DFT results

Formula & Functional & Log10 of the contact resistivity in Ω cm² \\
\hline
Ga replacing Si in atomic layer 5 of the interface between amorphous Ti$_{0.50}$(Si,Ge)0.50 and Si$_{0.5}$Ge$_{0.5}$ (site 3, coordinated to 1 Ge and 3 Si, wide sample 3) & a tunnelling model on r2SCAN (VASP, relaxed) & -9.26 \\
Sb in a void of the film (site 2, with 4 Zr and 5 Si as neighbours) at a contact of amorphous Zr0.50Si0.50 on Si, sample 2 & a tunnelling model on r2SCAN (VASP, unrelaxed) & -9.16 \\
P_Si at the a-Pt$_{0.50}$Si$_{0.50}$/Si contact (sample 3, plane 1, site 1, neighbours: 2 Pt, 2 Si) & a tunnelling model on r2SCAN (VASP, unrelaxed, k points: 4, spin orbit: False) & -8.90 \\
Se for Ge in the film (site 1, with 5 Ti and 1 Ge as neighbours) at a contact of amorphous Ti0.50(Si,Ge)0.50 on Si0.5Ge0.5, wide sample 3 & a tunnelling model on r2SCAN (VASP, unrelaxed) & -9.02 \\
C for Si in plane 2 (site 3, with 1 Ti and 4 Si as neighbours) at a contact of amorphous Ti0.62Si0.38 on Si, sample 1 & a tunnelling model on HSE06 with spin–orbit coupling & -8.85 \\
Sb for Si in plane 1 (site 1, with 4 Si as neighbours) at a contact of amorphous Pt0.50Si0.50 on Si, sample 1 & a tunnelling model on HSE06 with spin–orbit coupling & -8.87 \\
a-Ti$_{0.33}$Si$_{0.67}$/Si interface model 2 with Ga_Si in plane 2 (site 1, 4 Si in the first shell) & a tunnelling model on r2SCAN (VASP, relaxed) & -9.15 \\
In in a void of the film (site 3, with 3 Ti and 8 Si as neighbours) at a contact of amorphous Ti0.50Si0.50 on Si, sample 25 & a tunnelling model on r2SCAN (VASP, relaxed, spin orbit: False) & -8.74 \\
substitutional B on Si site 7 (4 Ti, 2 Ge and 2 Si neighbors) in the amorphous Ti$_{0.33}$(Si,Ge)0.67 contact layer on Si$_{0.5}$Ge$_{0.5}$ (sample 4) & a tunnelling model on HSE06 (our DFT code, unrelaxed) & -8.58 \\
Sb for Si in plane 1 (site 1, with 1 Ni and 3 Si as neighbours) at a contact of amorphous Ni0.50Si0.50 on Si, sample 4 & a tunnelling model on HSE06 with spin–orbit coupling & -8.84 \\
a-Hf$_{0.50}$Si$_{0.50}$/Si interface model 2 with B_Si in plane 3 (site 1, 4 Si in the first shell) & a tunnelling model on r2SCAN (VASP, relaxed, spin orbit: False) & -8.84 \\
B_Si at the a-Co$_{0.50}$Si$_{0.50}$/Si contact (sample 4, plane 1, site 3, neighbours: 3 Co, 2 Si) & a tunnelling model on HSE06 with spin–orbit coupling & -9.07 \\
substitutional Al on Si site 7 (4 Ti, 2 Ge and 2 Si neighbors) in the amorphous Ti$_{0.33}$(Si,Ge)0.67 contact layer on Si$_{0.5}$Ge$_{0.5}$ (sample 4) & a tunnelling model on r2SCAN (VASP, relaxed) & -8.88 \\
P for Si in plane 5 (site 8, with 4 Si as neighbours) at a contact of amorphous Ti0.50Si0.50 on Si, wide sample 1 & a tunnelling model on HSE06 with spin–orbit coupling & -9.48 \\
Se_Si at the a-Ti$_{0.50}$Si$_{0.50}$/Si contact (sample 23, plane 2, site 4, neighbours: 2 Ti, 3 Si) & a tunnelling model on r2SCAN (VASP, relaxed) & -9.36 \\
wide sample 4 of the a-Ti$_{0.50}$(Si,Ge)0.50/Si$_{0.5}$Ge$_{0.5}$ interface with the Ge atom at film site 11 replaced by In (coordination shell of 4 Ti, 2 Ge and 1 Si) & a tunnelling model on HSE06 with spin–orbit coupling & -8.82 \\